Calculated properties

formula; symmetry; system; method; result
rhombohedral PrTlTe2; R-3m; (11-20) facet, 4.5 Å thick layer; DFT (r2SCAN); calculated E_g 0.66 eV
tetragonal CaPt2AlSi; P4/nmm; neutral C_i, pure-element reservoirs, 30-atom supercell; PET-OMat-S (machine-learned potential); formation enthalpy 2.04 eV